First-principles data

| Compound | Symmetry | Case | Theory | Result |
|---|---|---|---|---|
| HfSnPtSe6 | - | sheet | hybrid DFT (HSE06) | unit-cell parameter a 6.473 Å; vertical height h between the lowest and highest atoms 3.020 Å |
| Pd₉Ti₂Ge | P4/mmm | - | DFT (r2SCAN) | unit-cell parameter a 3.891 Å; c lattice constant 11.70 Å |